Computed values

We ran the study of adsorption in HSE06 (starting from r2SCAN's structures) on a (10-10)-oriented wurtzite manganese telluride surface (slab: large) and found that its HSE06 adsorption energy of CO is 0.00 eV. When Pd9Hf3K2As3P4 (space group P21/m) is calculated with r2SCAN+rVV10, the volume is 17.0 Å^3/atom. When GeSi3H2Br2 (space group Pm) is calculated with r2SCAN+rVV10, the net spin moment is 0.00 Bohr magnetons per atom. When LaSi2N3Cl2 (space group R32) is calculated with an estimate of Ce³⁺'s light (r2SCAN+U ΔSCF and a learned potential's force constants), the estimated Stokes shift of the Ce³⁺ emission is 0.17 eV and the estimated FWHM of each of the two Ce³⁺ emission bands at 300 K is 174 meV.